Formula & Space group & System & Functional & Remark & Surface energy [J/m2] \\
\hline
Al$_3$FeZrSc & R3m & (02$\bar{2}$1) surface & r²SCAN & - & 1.71 \\
Al$_3$CuPN$_5$ & P$\bar{4}$2$_1$m & (103) surface & r2SCAN+rVV10 & - & 2.62 \\
CO$_4$SF$_2$ & Cmm2 & (001) surface & r2SCAN+rVV10 & - & 0.12 \\
Al$_2$BeO$_4$ & Pnma & (100) surface & r²SCAN & - & 2.20 \\
Zr$_2$Se$_3$ & C2/m & (10$\bar{1}$) surface & r²SCAN & - & 0.48 \\
AlNaGeO$_4$ & I$\bar{4}$ & (123) surface & r²SCAN & perhaps lowered by a distortion & 1.26 \\
RuLa$_2$N$_3$ & Immm & (110) surface & r²SCAN & - & 1.11 \\
CaLaPd6B & F-43m & (331) surface & r²SCAN & - & 1.37 \\
Mo$_7$TiN$_{12}$ & Cm & (023) surface & GGA-PBEsol & - & 1.88 \\
Ni2AlSi & P63/mmc & (11-20) surface, no spin & r²SCAN & - & 1.97 \\
Sn$_2$(AsO$_4$)(PO$_4$)(OH)$_2$·2H$_2$O & P$\bar{1}$ & (100) surface & r²SCAN & - & 0.45 \\
Ac4O5Te & P-3m1 & (0001) surface & r²SCAN & - & 0.74 \\
LiCu5Mg3Zn4Al4Se16 & P1 & (11-2) surface & r²SCAN & - & 0.46 \\
NiSO$_4$ & Cmcm & (011) surface & r2SCAN+U & - & 0.66 \\
Th$_6$Ni$_4$MgN$_{11}$ & Immm & (001) surface & r2SCAN+rVV10 & - & 1.33 \\
W$_2$Se$_3$S & P6$_3$/mmc & (0001) surface & r²SCAN & - & 0.04 \\